compound, space group, theory, magnetic moment [μB/atom]
lutetium oxide iodide, "P4/nmm, No. 129", r²SCAN, 0.00